At the r2SCAN+SOC level, B2CaHfO6 (R-3c) (-1.2% biaxial strain in the (0001) plane) shows a volume per atom of 11 Å3/atom.
According to DFT (PBEsol), N4NbTa3 (P-6m2) has an elastic constant C33 of 848.2 GPa, an elastic constant C44 of 250.3 GPa, an isotropic Poisson ratio (VRH) of 0.215, an aggregate compressional wave velocity V_P of 7.160 km s⁻¹, a transverse acoustic velocity v_T in polycrystalline form of 4.312 km s⁻¹ and a Debye temperature from elastic wave velocities of 645.5 K.